Simulation summary

gold adatom defect on an unsupported 2H-WSe₂ monolayer with 4% in-plane biaxial tensile strain; r2SCAN+rVV10; q at E_F = E_VBM + E_g/2: 0.00 e